Task: estimate the PBEsol result for a (100)-oriented surface of CrNa3O4 (I-42m) (7.5 Å thick film).
Answer: density of states within about 0.2 eV of the Fermi level 0.513 states/eV per atom, spin polarisation near the Fermi level 90.62 % and largest spin moment on one atom 1.328 μB

Task: estimate the HSE06 result for a (0001)-oriented surface of Ge2Nb (P6422) (11.3 Å thick film).
Answer: density of states within about 0.2 eV of the Fermi level 0.557 states/eV per atom

Q: What does optB88-vdW give for Ta2NbC3 (P-3m1)?
A: The density of states within about 0.2 eV of the Fermi level is 0.329 states/eV per atom.

Task: estimate the HSE06 result for Pd3Rh2 (R-3m).
Answer: density of states within about 0.2 eV of the Fermi level 1.108 states/eV per atom

Q: What does r2SCAN+SOC give for the (001) surface of La3Ru2Cu4 (C2/m) (8.0 Å film)?
A: The density of states within about 0.2 eV of the Fermi level is 0.418 states/eV per atom.

Q: What does optB88-vdW give for GaHfPdRu (I-4m2)?
A: The density of states within about 0.2 eV of the Fermi level is 0.274 states/eV per atom and the mean Fermi velocity is 6.811 10⁵ m/s.

Q: What does PBEsol+SOC give for USbSe (P4/nmm)?
A: The density of states within about 0.2 eV of the Fermi level is 1.491 states/eV per atom, the largest spin moment on one atom is 1.950 μB and the largest orbital moment on one atom, in size is 2.590 μB.
As measured, USbSe (P4/nmm) has an ordered moment of 1.5 μB (ZrSiS type, for U).

Q: What does TM give for a (10-10)-oriented surface of GaIn2La3 (P-3m1) (4.7 Å thick film)?
A: The density of states within about 0.2 eV of the Fermi level is 1.104 states/eV per atom.

Q: What does r²SCAN give for a (10-10) film of La6GaSn2 (about 7 Å thick (on the ordered crystal's own axes), with Sc for the outermost La)?
A: The density of states within about 0.2 eV of the Fermi level is 1.042 states/eV per atom.

Q: What does r²SCAN give for a (100)-oriented surface of Ir4Ni (I4/m) (8.9 Å thick film)?
A: The density of states within about 0.2 eV of the Fermi level is 1.224 states/eV per atom.

Task: estimate the PBEsol result for a (100)-oriented surface of Mn3Pd7 (C2/m) (6.8 Å thick film) (remark: not the ground state).
Answer: density of states within about 0.2 eV of the Fermi level 0.823 states/eV per atom, spin polarisation near the Fermi level -13.78 % and largest spin moment on one atom 4.140 μB

Q: What does PBEsol give for a (10-10)-oriented surface of N2YZr (R-3m) (9.5 Å thick film)?
A: The density of states within about 0.2 eV of the Fermi level is 0.443 states/eV per atom.

Q: What does SG4 give for Ag2Cu2In (R-3m)?
A: The density of states within about 0.2 eV of the Fermi level is 0.289 states/eV per atom.

Q: What does r²SCAN give for the (110) surface of Mn2Fe2PdNi3 (P4/mmm) (9.3 Å film)?
A: The density of states within about 0.2 eV of the Fermi level is 0.533 states/eV per atom, the spin polarisation near the Fermi level is -43.87 % and the largest spin moment on one atom is 4.127 μB.

Task: estimate the optPBE-vdW result for a (110)-oriented surface of AgAu2InMg2Y3 (Amm2) (3.8 Å thick film).
Answer: density of states within about 0.2 eV of the Fermi level 1.129 states/eV per atom

Q: What does LDA give for a (11-20)-oriented surface of AsCaCu (P-6m2) (6.1 Å thick film)?
A: The density of states within about 0.2 eV of the Fermi level is 0.163 states/eV per atom.

Q: What does r²SCAN give for a (101)-oriented surface of La6O2Sn3 (I4/mmm) (4.8 Å thick film)?
A: The density of states within about 0.2 eV of the Fermi level is 1.035 states/eV per atom.

Q: What does r²SCAN give for a (11-20)-oriented surface of CHf2Sb (P63/mmc) (5.1 Å thick film)?
A: The density of states within about 0.2 eV of the Fermi level is 0.447 states/eV per atom.

Task: estimate the r²SCAN result for a (100)-oriented surface of LaNbOP (P4/nmm) (6.0 Å thick film).
Answer: density of states within about 0.2 eV of the Fermi level 0.667 states/eV per atom

Q: What does r²SCAN give for a (100)-oriented surface of CaGa4 (I4/mmm) (8.6 Å thick film)?
A: The density of states within about 0.2 eV of the Fermi level is 0.376 states/eV per atom.

Q: What does PBEsol give for GaRh2Sc4 (R-3m)?
A: The density of states within about 0.2 eV of the Fermi level is 0.604 states/eV per atom, the shear modulus (Hill average) is 29.15 GPa, the Young's modulus (Hill average) is 80.13 GPa, the elastic constant C11 is 140.1 GPa, the elastic constant C12 is 103.9 GPa and the elastic constant C13 is 81.28 GPa.

Task: estimate the r2SCAN+SOC result for the (110) surface of AgSn4Se5 (I4/m) (13.0 Å film).
Answer: density of states within about 0.2 eV of the Fermi level 0.328 states/eV per atom

Task: estimate the AM05 result for a (110)-oriented surface of NiTiZr2 (P4mm) (6.5 Å thick film).
Answer: density of states within about 0.2 eV of the Fermi level 1.440 states/eV per atom

Task: estimate the MS0 result for the (001) surface of Rb2CoF4 (I4/mmm) (20.5 Å film) (remark: doubtful).
Answer: density of states within about 0.2 eV of the Fermi level 0.443 states/eV per atom, spin polarisation near the Fermi level -100 % and largest spin moment on one atom 2.752 μB